Computed values

Crystal, Symmetry, Case, Theory, Remark, Result, experiment
GeBiSbTe4, No. 8, -, HSE, -, computed energy band gap 0.47 eV, "GeBiSbTe4 (trigonal, R-3m): band gap = 0.2 eV"
Sn2Te, P21/m, -, HSE, -, density of electronic states g(E) within roughly 0.4 eV on either side of the Fermi level 0.119 states/eV per atom, -
TaRh5Ga4(110), No. 123, t_film = 4.1 Å, r2SCAN+SOC, -, density of electronic states g(E) within roughly 0.2 eV on either side of the Fermi level 0.460 states/eV per atom, -
Ti3V2C5, -, "film with its surfaces parallel to the (010) planes, approximately 8 Å thick", MVS, -, E_vac − EF 4.18 eV, -
Fe14AlSi, No. 123, "Cr substitutional on Fe (Cr_Fe) (site 3 of 5), 1 in every 28 substituted", GGA-PBEsol, doubtful, density of electronic states g(E) within roughly 0.4 eV on either side of the Fermi level 1.019 states/eV per atom; spin polarisation of the electronic states near the Fermi level 11.55 %; net magnetic moment of the simulation cell (spin only) 50.59 μ_B; largest single-site spin moment (m_max) 2.425 μ_B, -
ZrRuAu2, No. 123, "neutral Ru monovacancy (V_Ru), 32-atom supercell, referenced to the pure elements", WC, doubtful: it includes the strain energy of another functional's geometry, formation enthalpy 1.80 eV, -
LaYAg2O2, No. 74, -, GGA-PBEsol, -, density of electronic states g(E) within roughly 0.4 eV on either side of the Fermi level 0.224 states/eV per atom; excess enthalpy over a mechanical mixture of P4/nmm LaAgO and P4/nmm YAgO 4.09 meV per atom, -
TaWMo2P4(11-20), No. 156, t_film = 6.4 Å, r2SCAN+SOC, -, computed energy band gap 0.00 eV, -
ordered Sn0.5Ge0.25Si0.25O2(100), No. 44, t_film = 9.7 Å, HSE, -, computed energy band gap 3.15 eV, -
VAlO3, P21/m, "(100) surface, 9.8 Å film", r²SCAN, not the ground state, total magnetic moment per atom 0.40 μB/atom, -
Mg3Ag2Ga9, No. 12, -, HSE, doubtful, density of electronic states g(E) within roughly 0.4 eV on either side of the Fermi level 0.233 states/eV per atom, -
LaPdGe2Si(100), No. 107, t_film = 11.1 Å, PET-OMAD-S (machine-learned potential), -, surface energy σ 0.78 J/m2, -
Nb4AlB, P4/mcc, "(101) surface, 3.9 Å film", HSE12, -, computed energy band gap 0.00 eV, -
Nb3Si2, P4/mbm, "Zr substituting for Nb (6-fold site), 1 in 18", GGA-PBEsol, -, substitution energy -0.55 eV, -
alpha-WP2, -, "neutral C interstitial defect (C_i), 36-atom simulation cell, W-rich chemical potentials", BEEF-vdW, doubtful: it includes the strain energy of another functional's geometry, formation enthalpy 3.37 eV, -
Co2Al2Ge, No. 164, -, mBEEF, -, density of electronic states g(E) within roughly 0.4 eV on either side of the Fermi level 0.601 states/eV per atom, -
V3Ga2, -, "(100) film, about 10 Å thick, with In for the outermost Ga", r²SCAN, -, E_vac − EF 4.41 eV, -
ordered In0.5Ga0.5As, No. 121, -, r²SCAN, -, length of lattice vector a 5.891 Å; c-axis length 23.52 Å, -
YMnFeSi2(100), No. 119, t_film = 3.8 Å, HSE, -, density of electronic states g(E) within roughly 0.2 eV on either side of the Fermi level 0.217 states/eV per atom; spin polarisation of the electronic states near the Fermi level 94.95 %; largest single-site spin moment (m_max) 3.830 μ_B, -
Y2Mo2O7 pyrochlore, -, "H substitutional on O (H_O) (next to 4 Y), 1 in every 28 substituted", r²SCAN, -, length of lattice vector a 10.26 Å; average distance from the impurity site to the 4 nearest atoms 2.271 Å; relative variation of the volume per atom -0.169 %, -
SrMgGe3, Cmcm, -, HSE, doubtful: it includes the strain energy of another functional's geometry, E_f -0.29 eV/atom, -
ordered Mg0.5Zn0.5Te(110), No. 122, t_film = 6.7 Å, PBEsol+D3(BJ), doubtful: it includes the strain energy of another functional's geometry, surface energy σ 0.62 J/m2, -
FeCo4Ni2(11-20), No. 160, t_film = 6.1 Å, MACE-MPA-0 (machine-learned potential), -, surface energy σ 2.46 J/m2, -
HfZr2S3Se3, No. 8, -, TASK, doubtful, effective mass of electrons 0.65 m0, -